Calculated properties

| crystal | space group | case | experiment | theory | remark | result |
|---|---|---|---|---|---|---|
| RbNbO3 | Fd-3m | - | - | r²SCAN | - | formation energy from the elements -2.69 eV atom⁻¹ |
| Zn₂Be₃O₃Te₂ | P321, #150 | - | - | r²SCAN | - | formation energy from the elements -1.84 eV atom⁻¹ |
| EuHfF₇ | P2₁, #4 | - | - | r²SCAN | - | formation energy from the elements -4.05 eV atom⁻¹ |
| CrZn₃P₄ | P1, #1 | - | - | r2SCAN+rVV10 | the magnetic order is undecided | magnetization M 0.10 μB/atom |
| ScNbF₇ | Fmmm, #69 | - | - | r2SCAN+rVV10 | - | formation energy from the elements -3.68 eV atom⁻¹ |
| HgBH3Te | Pnma | - | - | HSE | - | calculated smallest valence-to-conduction band separation at the same k-point 3.27 eV |
| elemental bismuth | I-43d, #220 | ISPIN = 1 | Bi (R-3m): cohesive energy 207.1 kJ/mol, or 2.146 eV per atom (atomisation enthalpy at 298 K); Bi (rhombohedral, R-3m): density 9.78 g/cm³ (293 K) | r2SCAN+rVV10 | - | mass density 11.03 g/cm³; cohesive energy of the solid 2.39 eV atom⁻¹; N(EF) 0.583 per eV per atom |
| NiSe₄ | R-3, #148 | - | - | r2SCAN+rVV10 | - | magnetization M 0.00 μB/atom |
| TaMo2O6 | P42nm | - | - | HSE | - | mean AM spin splitting at the HSE06 level 0.102 eV |
| Sr₃O₂(SO₄) | P-1, #2 | - | - | r²SCAN | - | mass density 3.94 g/cm³; E_compound − E_competing phases 84 meV atom⁻¹; cohesive energy of the solid 5.10 eV atom⁻¹ |
| Li₃₆Ni₉Ge₂O₃₁ | C2, #5 | - | - | r2SCAN+U | the magnetic order is undecided | magnetization 0.10 T; energy change from FM to the most stable non-FM ordering -1 meV per magnetic atom |
| La₂FeNi₉ | Immm, #71 | transition: Curie | - | r2SCAN linear response | - | mean-field Curie temperature from linear-response theory 581 K; Weiss temperature from linear-response exchange parameters 581 K; energy width of the spin-wave dispersion from a linear-response (LR) calculation 70 meV |